{"formula": "In2AlPAs2", "sg": "I-4m2", "case": "(100) surface, 6.2 Å film", "xc": "HSE", "⟨d_NN⟩ [Å]": 2.510, "separation of the film's two opposite outermost atomic planes [Å]": 4.708, "shortest interatomic distance [Å]": 2.447}
{"formula": "CaLa2Ru", "sg": "C2/m", "case": "(100) surface, 6.3 Å film", "xc": "r²SCAN", "⟨d_NN⟩ [Å]": 2.874, "separation of the film's two opposite outermost atomic planes [Å]": 3.973, "shortest interatomic distance [Å]": 2.663}
{"formula": "Ni5AlSe2", "sg": "I4/mmm", "case": "sheet, 2 layers", "xc": "r2SCAN+D3(BJ)", "⟨d_NN⟩ [Å]": 2.351, "separation of the outermost nuclei along the surface normal [Å]": 15.60, "mean interlayer spacing ⟨d⟩ [Å]": 9.101}
{"formula": "caesium lead iodide(100) surface", "sg": "#63", "case": "film thickness 9.4 Å", "xc": "HSE", "⟨d_NN⟩ [Å]": 3.214, "separation of the film's two opposite outermost atomic planes [Å]": 7.683, "shortest interatomic distance [Å]": 2.978}
{"formula": "MgPbS2(11-20) surface", "sg": "#166", "case": "film thickness 7.8 Å", "xc": "HSE", "⟨d_NN⟩ [Å]": 2.505, "separation of the film's two opposite outermost atomic planes [Å]": 6.731, "shortest interatomic distance [Å]": 2.422}
{"formula": "C3NbTi2(10-10) surface", "sg": "#164", "case": "film thickness 8.0 Å", "xc": "r²SCAN", "⟨d_NN⟩ [Å]": 2.059, "separation of the film's two opposite outermost atomic planes [Å]": 6.845, "shortest interatomic distance [Å]": 1.991}
{"formula": "aluminium oxide(10-10) surface", "sg": "#194", "case": "film thickness 5.2 Å", "xc": "HSE", "⟨d_NN⟩ [Å]": 1.794, "separation of the film's two opposite outermost atomic planes [Å]": 4.041, "shortest interatomic distance [Å]": 1.685}
{"formula": "cesium hexachlorostannate(IV)", "sg": "#164", "case": "(10-10) surface plane, film thickness 12.5 Å", "xc": "HSE", "⟨d_NN⟩ [Å]": 2.695, "separation of the film's two opposite outermost atomic planes [Å]": 10.32, "shortest interatomic distance [Å]": 2.423}
{"formula": "strontium titanium oxide(10-11) surface", "sg": "#148", "case": "film thickness 13.3 Å", "xc": "HSE", "⟨d_NN⟩ [Å]": 1.963, "separation of the film's two opposite outermost atomic planes [Å]": 12.99, "shortest interatomic distance [Å]": 1.739}
{"formula": "La2Au4Ag3", "case": "(001) film, about 7 Å thick (on the ordered crystal's own axes), with Zn for the outermost Au", "xc": "GGA-PBEsol", "⟨d_NN⟩ [Å]": 2.820, "separation of the outermost nuclei along the surface normal [Å]": 4.472, "first-neighbor distance from a substitutional site to the film's host atoms [Å]": 2.727}
{"formula": "Ge2LaMgPd2(10-10) surface", "sg": "#164", "case": "film thickness 7.5 Å", "xc": "r²SCAN", "⟨d_NN⟩ [Å]": 2.607, "separation of the film's two opposite outermost atomic planes [Å]": 6.057, "shortest interatomic distance [Å]": 2.391}
{"formula": "As3Cd2KZn2(11-20) surface", "sg": "#166", "case": "film thickness 8.4 Å", "xc": "HSE", "⟨d_NN⟩ [Å]": 2.619, "separation of the film's two opposite outermost atomic planes [Å]": 6.962, "shortest interatomic distance [Å]": 2.364}
{"formula": "Au3CaSn3(010) surface", "sg": "#11", "case": "film thickness 7.0 Å", "xc": "r²SCAN", "⟨d_NN⟩ [Å]": 2.774, "separation of the film's two opposite outermost atomic planes [Å]": 5.732, "shortest interatomic distance [Å]": 2.712}
{"formula": "BiBr5Sr4(010) surface", "sg": "#12", "case": "film thickness 9.2 Å", "xc": "HSE", "⟨d_NN⟩ [Å]": 3.050, "separation of the film's two opposite outermost atomic planes [Å]": 8.030, "shortest interatomic distance [Å]": 2.938}
{"formula": "Nb4CrN5", "sg": "I4/m", "case": "(110) surface, 9.7 Å film", "xc": "r²SCAN", "⟨d_NN⟩ [Å]": 2.066, "separation of the film's two opposite outermost atomic planes [Å]": 8.755, "shortest interatomic distance [Å]": 1.983}
{"formula": "NiRu2Y3(101) surface", "sg": "#123", "case": "film thickness 9.6 Å", "xc": "r²SCAN", "⟨d_NN⟩ [Å]": 2.716, "separation of the film's two opposite outermost atomic planes [Å]": 8.386, "shortest interatomic distance [Å]": 2.613}